transition-state theory on optB88-vdW//r2SCAN+rVV10 (no better than guessing on published processes) gives the initial uptake of bis(2,4-dimethylpentadienyl)ruthenium with no inhibitor on amorphous WO3 with 4.1 OH per nm² (a model of tungsten's native oxide) versus amorphous SiO2 with 4.1 OH per nm² (precursor at 10 Pa) (remark: r2SCAN+rVV10 missed its lab check on sticking probabilities; first steps on ideal surfaces, not a film's selectivity; one patch of a glass that a learned potential made; the limits are for a further step that takes 1 s or no time; the slab has a lower form; this approach missed its lab check on selectivity; uptake on SiO2 is rough) a lower limit of log10 of the uptake rate on oxidised W over that on SiO2 (150 °C) of 0.0 and a upper limit of log10 of the uptake rate on oxidised W over that on SiO2 (150 °C) of 6.0.